| compound | space group | theory | absorption of a small sphere in water (400 to 700 nm) [μm²/μm³] | absorption of a small sphere in water (700 to 1350 nm) [μm²/μm³] |
|---|---|---|---|---|
| Ga4RhNi3Ca2 | P-4m2 | r²SCAN | 24 | 4.4 |
| AuAgTi4 | P4/mmm | r²SCAN | 14 | 3.9 |